Simulation summary

Formula  Space group  Case  Theory  Remark  Highest Γ-point phonon frequency [1/cm]
MgHgTe₂  Pmn2₁  1 GPa  DFT (PBEsol)  without LO-TO splitting  269
Zr3AgZn2  P4/mmm  -1.6% biaxial strain in the (001) plane  DFT (PBEsol)  without LO-TO splitting  190
YSeI  Pmmn  -  rVV10  without LO-TO splitting  193
Ta₃In  P4/mmm  -  optB88-vdW  without LO-TO splitting  176